Computed values

rev-vdW-DF2 gives the band of the rock of CH3 bonded to N (the highest in wavenumber of 3 such; 3 modes per cell) at the reacting site after the step Zr-O-H* + Hf(NMe2)4 → Zr-O-Hf(NMe2)3* + HNMe2 (earlier: ZrCl4 binds at O-H and loses Cl as HCl, then H2O replaces the grafted group's Cl with OH, releasing HCl (three times)) on α-cristobalite SiO2(101) with 4.9 single silanols per nm² (1.6 nm² cell) (remark: not checked against measurements; the product may have lower forms) an infrared intensity (per cell, field normal to the surface) of 35 km/mol.
HSE06-D3(BJ)//r2SCAN+rVV10 gives the reaction O-H* + RuCp2 → O-Ru(C5H5)* + CpH (first ligand exchange) on hydroxylated m-HfO2(-111) (2.3 terminal OH nm⁻², 2.3 bridging OH nm⁻²) (1.31 nm² supercell) (remark: r2SCAN+rVV10 missed its lab check on barriers; the path ends above the lowest product, and the step's own rise may be far lower; the reference surface relaxed to a lower form) an overall barrier (largest rise from any state to a later one, desorption included) of 3.10 eV.